Simulation summary

NaS3 (space group Imm2) / r²SCAN / min. optical phonon freq. at Γ (imag. as negative): 100.6 cm⁻¹